Calculated properties

Task: estimate the PBEsol+D3 result for 2H-silicon carbide (under uniaxial strain of +1% in the [11-20] direction).
Answer: energy relative to the unstrained cell 1.321 meV/atom and uniaxial stress, positive in tension 4.671 GPa

Task: estimate the HSE06+D3(BJ) result for V2O5 [P-1] (-2% uniaxial strain along [100]).
Answer: energy relative to the unstrained cell 0.581 meV/atom and uniaxial stress, positive in tension -0.739 GPa

Task: estimate the PET-OMat-S (machine-learned potential) result for ordered InAs0.25Sb0.75 [Pmm2] (biaxially strained by +2% in the (001) plane, cell otherwise fixed).
Answer: energy relative to the unstrained cell 7.232 meV/atom and mean in-plane stress, positive in tension 1.611 GPa

Q: What does PET-OMAD-S (machine-learned potential) give for RbLi2YCl6 [R-3] (+5.4% shear strain between [0001] and [1-100])?
A: The energy relative to the unstrained cell is 1.392 meV/atom and the shear stress is 0.287 GPa.

Q: What does Stillinger-Weber (force field) give for zinc blende ZnS ((111) biaxial strain, ε = -0.5%)?
A: The energy relative to the unstrained cell is 0.324 meV/atom and the mean in-plane stress, positive in tension is -0.544 GPa.

Q: What does DFT (r2SCAN) give for ordered AgAlS0.5Te0.5Se [C2] ((001) biaxial strain, ε = +1%)?
A: The energy relative to the unstrained cell is 1.108 meV/atom and the mean in-plane stress, positive in tension is 0.697 GPa.

Q: What does SevenNet-0 (machine-learned potential) give for AgTlGeF6 [P312] ((0001) biaxial strain, ε = -3%)?
A: The energy relative to the unstrained cell is 5.975 meV/atom and the mean in-plane stress, positive in tension is -1.643 GPa.

Q: What does vdW-DF2 give for AgCuHgSnS4 [I-4] ((100) biaxial strain, ε = +0.5%)?
A: The energy relative to the unstrained cell is 0.139 meV/atom and the mean in-plane stress, positive in tension is 0.199 GPa.

Q: What does PET-MAD-S 1.6 (machine-learned potential) give for Rb3WO3F3 [R3] (+1.5% [1-100]/[11-20] shear strain)?
A: The energy relative to the unstrained cell is 0.115 meV/atom and the shear stress is 0.145 GPa.

Q: What does r²SCAN+rVV10 give for sodium tin bromide [Cmc21] ((010) biaxial strain, ε = +1.5%)?
A: The energy relative to the unstrained cell is 1.143 meV/atom and the mean in-plane stress, positive in tension is 0.380 GPa.

Task: estimate the PBEsol+U result for cuprite (dicopper oxide) ((110) biaxial strain, ε = +3%).
Answer: energy relative to the unstrained cell 2.650 meV/atom and mean in-plane stress, positive in tension 1.296 GPa

Q: What does MS2 give for CsRbCaCl4 [I4mm] ((001) biaxial strain, ε = -1.2%)?
A: The energy relative to the unstrained cell is 1.381 meV/atom and the mean in-plane stress, positive in tension is -0.601 GPa.

Task: estimate the DFT (r2SCAN) result for CsRbSbF5 [Amm2] (+1.6% biaxial strain in the (100) plane).
Answer: energy relative to the unstrained cell 0.854 meV/atom and mean in-plane stress, positive in tension 0.409 GPa

Task: estimate the DFT (PBEsol) result for ordered Sn0.5Ge0.5 [Imm2] (+3.38% [010]/[100] shear strain).
Answer: energy relative to the unstrained cell 2.424 meV/atom and shear stress 0.802 GPa

Task: estimate the DFT-LDA result for t-zirconium oxide (+4.5% [100]/[001] shear strain).
Answer: energy relative to the unstrained cell 3.216 meV/atom and shear stress 2.066 GPa

Q: What does DFT-LDA give for CsScS2 [P63/mmc] (under uniaxial strain of -3% in the [1-100] direction)?
A: The energy relative to the unstrained cell is 5.581 meV/atom and the uniaxial stress, positive in tension is -2.467 GPa.

Task: estimate the GFN1-xTB (tight binding) result for GeSi5 [Imm2] (under uniaxial strain of -0.75% in the [010] direction).
Answer: energy relative to the unstrained cell 0.470 meV/atom and uniaxial stress, positive in tension -0.901 GPa

Task: estimate the PET-OMAD-S+D3(BJ) (machine-learned potential) result for Cd6SeS3Te2 [C2] (+3.6% [100]/[010] shear strain).
Answer: energy relative to the unstrained cell 2.093 meV/atom and shear stress 0.692 GPa

Task: estimate the DFT (r2SCAN) result for BaAu2O4 [I41/a] (under uniaxial strain of +1.2% in the [001] direction).
Answer: energy relative to the unstrained cell 1.133 meV/atom and uniaxial stress, positive in tension 1.980 GPa

Task: estimate the DFT (PBEsol) result for ordered BaS0.25Se0.75 [Cmmm] ((100) biaxial strain, ε = +1.2%).
Answer: energy relative to the unstrained cell 2.340 meV/atom and mean in-plane stress, positive in tension 0.898 GPa

Q: What does DFT (r2SCAN) give for Sr2AlAsO6 [Fm-3m] (under uniaxial strain of +2% in the [111] direction)?
A: The energy relative to the unstrained cell is 5.122 meV/atom and the uniaxial stress, positive in tension is 7.550 GPa.

Q: What does DFT-LDA give for SnPbGe2Si8 [P1] ((010) biaxial strain, ε = +2.4%)?
A: The energy relative to the unstrained cell is 13.05 meV/atom and the mean in-plane stress, positive in tension is 3.838 GPa.

Q: What does MACE-MPA-0 (machine-learned potential) give for manganese metasilicate [R-3] ((0001) biaxial strain, ε = -0.8%)?
A: The energy relative to the unstrained cell is 1.733 meV/atom and the mean in-plane stress, positive in tension is -3.488 GPa.

Task: estimate the GFN1-xTB (tight binding) result for In2Ga2BAs5 [I-4m2] (+3% uniaxial strain along [110]).
Answer: energy relative to the unstrained cell 2.656 meV/atom and uniaxial stress, positive in tension 1.349 GPa